alpha-cristobalite SiO2 (101) surface, single silanol coverage 4.9 /nm², reaction Ta-O-H* + HfCl4 → Ta-O-HfCl3* + HCl (next cycle's ligand exchange; following O-H* + TaCl5 → O-TaCl4* + HCl and then O-TaCl4* + H2O → O-TaCl3(OH)* + HCl and then O-TaCl3(OH)* + H2O → O-TaCl2(OH)2* + HCl and then O-TaCl2(OH)2* + H2O → O-TaCl(OH)3* + HCl and then O-TaCl(OH)3* + H2O → O-Ta(OH)4* + HCl; the grafted Ta is bonded to one O and one OH of the surface), cell cross-section 1.63 nm² parallel to the surface
functional: r2SCAN+rVV10
Bader charge of the reacting O atom at the transition state: -1.18 e
Bader charge of the reacting H atom at the transition state: 0.48 e
Bader charge of the reacting Hf atom at the transition state: 2.55 e
Bader charge of the reacting Cl atom at the transition state: -0.52 e